Computed values

Compound  Case  Functional  Remark  Result
amorphous In-Ga oxide (In:Ga = 3:1)  In atom (bonded to 6 O; 2.57 Å from the defect) at interstitial H (charge -1; as a hydroxyl; nearest metals In at 2.4 Å, In at 2.6 Å, In at 2.8 Å, In at 2.8 Å and In at 3.5 Å)  DFT (r2SCAN)  such values missed their lab check, which had only other elements; a learned potential made the glass; it may ionize in a larger cell; metals trap two of the electrons, and in HSE06 such forms are almost never as stable as charge +1; includes a lasting rearrangement of the glass  quadrupole coupling constant C_Q of ¹¹⁵In 283 MHz; ηQ 0.08
a-InZnO (In:Zn = 5:1)  In atom (bonded to 5 O and 1 H; to 6 O without the defect; 2.06 Å from the defect) at an O vacancy with one H 3.4 Å away (charge -1; as H on metal; the missing O was bonded to 3 In and 1 Zn; the metals nearest to the vacant site are In at 1.7 Å, In at 2.0 Å, In at 2.4 Å, In at 2.5 Å and Zn at 3.7 Å)  HSE06 on r2SCAN geometries  such values missed their lab check, which had only other elements; a learned potential made the glass; the structure isn't a minimum in HSE06; it may ionize in a larger cell; metals trap two of the electrons, and in HSE06 such forms are almost never as stable as charge +1; the sign means little, as η is near 1  quadrupole coupling constant C_Q of ¹¹⁵In -255 MHz